| Compound | Space group | Case | Theory | Result |
|---|---|---|---|---|
| diamond cubic Si | Fd-3m | C on Si's site next to N on Si's site, charge -1, C3v symmetry, atom: the defect's C, with 3 Si as neighbours | r²SCAN | highest single-atom vibrational wavenumber with all other atoms frozen 719 cm^-1; Einstein wavenumber along the intermediate principal axis (all other atoms fixed) 710 cm^-1; Einstein-oscillator wavenumber ν̃_E for one atom vibrating along its axis of smallest force constant in an otherwise rigid lattice 333 cm^-1 |
| 4H-SiC | P63mc | S on C's site next to Ti on Si's site, 4H polytype, charge 0, C3v symmetry, atom: the defect's S, with 3 Si and 1 Ti as neighbours | HSE06 at r2SCAN's lattice | highest single-atom vibrational wavenumber with all other atoms frozen 414 cm^-1 |